First-principles data

Ba2VS4 in P21/m by r2SCAN+rVV10 => DOS effective mass m_d* of the conduction band 3.6 m_e, N_C (300 K) 1.7e+20 cm⁻³, spacing of the two lowest conduction bands in the spin channel of the CBM 0.01 eV, opposite-spin CB edge relative to the overall CB minimum 0.68 eV, hole effective mass 7.9 m_e, hole density-of-states effective mass 7.3 m_e